Simulation summary

## orthorhombic Sr3AgIn (001) (Cmcm), 8.5 Å slab
HSE06 results
DOS near EF (about ±0.2 eV): 0.733 states/eV per atom

## tetragonal RbMg4Sb3 (P4/mmm), neutral Sb monovacancy (4-fold site), 32-atom simulation cell
r2SCAN results
largest atomic spin magnetic moment: 0.085 μB